| Formula | Space group | Case | Theory | Remark | Result |
|---|---|---|---|---|---|
| CuGa$_{2}$Mn | P4/mmm, No. 123 | - | MACE-MPA-0 (machine-learned potential) | - | shear modulus (Hill average) 34.43 GPa; Young's modulus (Hill average) 93.38 GPa; elastic constant C11 165.8 GPa; elastic constant C12 53.11 GPa; elastic constant C13 101.0 GPa; elastic constant C33 137.3 GPa |
| Y4GeAsSe2 | P2/m | - | DFT (PBEsol) | - | density of states within about 0.2 eV of the Fermi level 0.234 states/eV per atom |
| Rh$_{2}$RuSr$_{2}$ | Immm, No. 71 | - | DFT (r2SCAN) | - | net magnetic moment 0.3 μB per atom |
| Cr$_{2}$MnV$_{5}$ | I4/mmm, No. 139 | with the lattice vectors of TiV$_{5}$Cr$_{2}$ | DFT (r2SCAN) | doubtful | bulk modulus 90 GPa |
| ZrAgSi2 | P4/nmm | - | DFT (r2SCAN) | - | bulk modulus 125 GPa |
| Ge$_{3}$PbTe$_{4}$ | Pm, No. 6 | - | revTPSS | doubtful: the cells may differ in a second way, such as a distortion that only some of them made, so their differences needn't come from the stated change | median energy of the optical transitions 2.039 eV |
| HfS$_{4}$Sn | C2/m, No. 12 | (100) in-plane biaxial strain of +3%, no out-of-plane cell relaxation | rev-vdW-DF2 | - | density of states within about 0.2 eV of the Fermi level 0.126 states/eV per atom; energy relative to the unstrained cell 17.44 meV/atom; mean in-plane stress, positive in tension 3.958 GPa |
| NiO | I4/mmm | spins parallel | hybrid DFT (HSE06) | - | net magnetic moment 1.0 μB per atom |
| Ga2Al2BAs5 | R3m | - | WC | - | calculated band gap 0.2 eV |
| GeHfLiRh | F-43m, No. 216 | - | WC | - | shear modulus (Hill average) 68.72 GPa; Young's modulus (Hill average) 179.0 GPa; elastic constant C11 201.6 GPa; elastic constant C12 125.8 GPa; elastic constant C44 102.4 GPa |
| MoNbSe$_{4}$ | P-3m1, No. 164 | uniaxial strain ∥ [11-20]: -2% | r2SCAN+D3(BJ) | - | volume 21 Å³ per atom |
| FeRe | C2/m, No. 12 | - | DFT (PBEsol) | - | density of states within about 0.2 eV of the Fermi level 1.045 states/eV per atom; mean Fermi velocity 3.412 10⁵ m/s |
| NbReS$_{3}$Se | P3m1, No. 156 | - | hybrid DFT (HSE06) | doubtful: it includes the strain energy of another functional's geometry | formation energy -0.6 eV per atom |
| NbSb | P213 | - | DFT (PBEsol) | - | density 9.099 g/cm³; mean distance to the nearest neighbour 2.755 Å; lattice constant a 5.391 Å; mean distance from the Nb site to its 13 nearest neighbours 3.084 Å |
| C2H4N2S2 | P21/c | at 2 GPa | DFT-LDA | doubtful | mean electron effective mass 1.42 electron masses |
| Ag$_{2}$AuCu$_{5}$ | Amm2, No. 38 | at p = 15 GPa | EAM (force field) | - | volume 13 Å³ per atom |
| AsB$_{2}$P | R3m, No. 160 | (10-10) in-plane biaxial strain of +2.4%, no out-of-plane cell relaxation | WC | - | hole mass (harmonic mean over directions) 0.260 m_e |
| Sc3Ge4 | Cmcm | - | MACE-MPA-0 (machine-learned potential) | without LO-TO splitting | highest zone-center phonon frequency 265 cm⁻¹ |
| AuBaMg | P-62m, No. 189 | uniaxial strain ∥ [11-20]: -1.5% | DFT (PBEsol) | doubtful: the cells may differ in a second way, such as a distortion that only some of them made, so their differences needn't come from the stated change | density of states within about 0.2 eV of the Fermi level 0.758 states/eV per atom |
| CaHgKSb | P-43m, No. 215 | - | hybrid DFT (HSE06) | - | calculated smallest direct gap 1.431 eV; hole mass (harmonic mean over directions) 0.382 m_e |
| CuFeGa$_{2}$ | P4/mmm, No. 123 | - | DFT (PBEsol) | - | density 8.680 g/cm³; mean distance to the nearest neighbour 2.534 Å; lattice constant a 3.947 Å; lattice constant c 3.179 Å; mean distance from the Cu site to its 8 nearest neighbours 2.534 Å |
| Cl$_{6}$KV | F-43m, No. 216 | uniaxial strain ∥ [111]: +1% | DFT (r2SCAN) | doubtful | mean electron effective mass 1.93 electron masses |
| Ta3MoC4 | R-3m | - | hybrid DFT (HSE06) | - | formation energy -0.5 eV per atom |
| Hf$_{2}$Ni$_{2}$Pd$_{2}$Sb$_{4}$Ti | Pm, No. 6 | - | SCAN | - | calculated band gap 0.0 eV |